DFT results

Crystal; Space group; System; Theory; Remark; Axial ⁶³Cu hyperfine coupling b (A∥ = a + 2b) [MHz]
wurtzite ZnO; P63mc; Cu on Zn's site next to Na on Zn's site, charge 0, spin 1, about Cs symmetry, nucleus: Cu with 4 O at 1.84 to 1.93 Å, part of the defect and with the most spin; DD-PBE0 on HSE06 geometries; "transition-metal guests' couplings missed their lab check; the orbital term is left out, and may be large"; -37.6
α-quartz O2Si; No. 154; nearest-neighbor Zr_Si–Cu_i pair, charge +2, spin 1/2, about C1 symmetry, nucleus: Cu with 4 O at 1.88 to 2.28 Å, part of the defect and with the most spin; DD-PBE0 on HSE06 geometries; "transition-metal guests' couplings missed their lab check; the orbital term is left out, and may be large"; 294
zircon-type HfO4Si; -; point defect Cu_Hf, charge -1, spin 1, about C2v symmetry, nucleus: Cu with 6 O at 1.99 to 2.18 Å, part of the defect and with the most spin; DD-PBE0 on HSE06 geometries; "transition-metal guests' couplings missed their lab check; the orbital term is left out, and may be large"; 27.5